{"compound": "tetragonal germanium disulfide", "space_group": "I-42d", "system": "bands: hse06, direction: fastest, kelvin: 300, field: 100, length: 50", "method": "ensemble Monte Carlo (on r²SCAN's valleys corrected by HSE06)", "Monte Carlo electron mobility along the field [cm² V⁻¹ s⁻¹]": 33}